First-principles data

Crystal  System  Theory  Remark  Result
gaseous Nb(OEt)⁺  quartet, cation of: ethoxoniobium  ωB97X-D3(BJ)  -  Nb-O distance 1.764 Å
third intermediate in the aqueous cleavage of the Nb-O bond of NbO(OH)2-ONbO(OH)2 (a cluster model of Nb2O5) by H2O2 (keeping its O-O bond)  3 further explicit waters, etchant at 1 mol/L, a path on which the metal first binds the new group; at this point: with the bond whole and a new group other than water on the metal  B3LYP-D4/C-PCM  -  Nb-O distance (bond to the leaving group) 2.586 Å
product-side complex on the gas-phase silylation pathway from Nb(CH3O)5 + SiH4 to Nb(CH3O)4(SiH3) + CH3OH  S = 0  ωB97X-D3(BJ)  -  Nb-O distance (bond that the reaction breaks) 2.39 Å; Nb-O Mayer bond order (bond that the reaction breaks) 0.27; H-Si distance (bond that the reaction breaks) 2.59 Å; H-Si Mayer bond order (bond that the reaction breaks) 0.03; Nb-Si distance (bond that the reaction forms) 2.68 Å; Nb-Si Mayer bond order (bond that the reaction forms) 0.88
exchange reaction Nb(CH3O)5(g) + Si2H6(g) → NbH(CH3O)4(g) + CH3OSiH2SiH3(g)  -  ωB97X-D3(BJ)  -  Nb-O distance (reacting bond in the first reactant) 1.90 Å; Nb-O Mayer bond order (reacting bond in the first reactant) 0.96; Hirshfeld charge on the Nb in the first reactant 1.00 e; Si-H distance (reacting bond in the second reactant) 1.49 Å; Si-H Mayer bond order (reacting bond in the second reactant) 0.95; Hirshfeld charge on the Si at the reaction site in the second reactant 0.2 e
gaseous Nb(O)Me3⁻  doublet, anion of: trimethyloxoniobium  ωB97X-D3(BJ)  -  Nb-O distance 1.731 Å; shortest Nb-C distance (center to ligand) 2.229 Å; longest Nb-C distance (center to ligand) 2.260 Å; smallest C-Nb-C angle 91 degrees; largest C-Nb-C angle 113 degrees; smallest C-Nb-O angle 106 degrees
single-layer NbOI2 with the NbOI2 structure  at -2% strain along the metal-oxygen chain axis with the other axis held, relaxed from a polar start  r²SCAN+rVV10  not checked against measurements; it has no polar well  Nb-O distance (Nb with 6 neighbors) 1.91 Å; shortest Nb-I distance (Nb with 6 neighbors) 2.78 Å; longest Nb-I distance (Nb with 6 neighbors) 2.90 Å
gaseous NbOF  name: fluorooxoniobium  ωB97X-D3(BJ)  -  Nb-O distance 1.683 Å; Nb-F distance 1.902 Å; F-Nb-O angle 119 degrees
gaseous Nb(OEt)2⁺  triplet, cation of: diethoxoniobium  ωB97X-D3(BJ)  -  Nb-O distance (center to ligand) 1.811 Å; O-Nb-O angle 127 degrees